Simulation summary

Sc<sub>2</sub>InAl<sub>2</sub>N<sub>5</sub> (R-3m, No. 166), at 8 GPa by r2SCAN → unit-cell parameter a 3.051 Å, c-axis lattice parameter 37.49 Å, crystal density 5.419 g/cm^3, nearest-neighbor distance averaged over all atoms 2.130 Å, shortest center-to-vertex distance in the Sc coordination polyhedron 2.195 Å, longest Sc–neighbour distance in the first coordination sphere 2.196 Å
Sc<sub>8</sub>Zr<sub>2</sub>ZnHg (I4/mmm, No. 139), +1% uniaxial strain along [110] by r2SCAN → unit-cell parameter a 4.620 Å, c-axis lattice parameter 26.04 Å, crystal density 4.828 g/cm^3, nearest-neighbor distance averaged over all atoms 3.076 Å, shortest center-to-vertex distance in the Zn coordination polyhedron 2.958 Å, longest Zn–neighbour distance in the first coordination sphere 3.279 Å